According to PBE0, LiSbTiSnO6 in R3 (remark: doubtful: it includes the strain energy of another functional's geometry) has an energy of mixing from LiSbSn2O6 and LiSbTi2O6 in the R3 structure of 23.82 meV/atom.